optB88-vdW predicts that LuScS2Br2 (Pmm2) has a volume of 26.6 Å³ per atom. DFT (PBEsol) gives CaZnGe (P4/nmm) (fixed CaZnSn cell) a resistivity from phonons at 300 K (in the basal plane) of 51.50 μΩ cm, a resistivity from phonons at 300 K (along c) of 357.2 μΩ cm, an electron-phonon coupling constant λ of 0.268 and an electrons' mean free path at 300 K of 10.37 nm. HSE06 hybrid DFT predicts that AlBN₂ (P3m1) (at 5 gigapascals) has a computed smallest direct gap of 6.770 eV. r2SCAN meta-GGA predicts that SrTi₂Pt₂ (I4/mmm) has an energy of formation of -0.85 eV per atom. CAM-B3LYP gives Ga₂GeTe (I-42d) (+2% (001) biaxial strain) a volume of 27.4 Å³ per atom. HSE06+D3(BJ) gives Zr₃TiP₂Te₄ (Pm) an energy of formation of -1.26 eV per atom. r2SCAN+D4 predicts that K₄ZnSb₂ (R-3m) (remark: doubtful) has a hole mass (harmonic mean over directions) of 1.755 m_e. HSE12s predicts that SrHg₂Mg₂ (I4/mmm) has a computed band gap of 0.00 eV.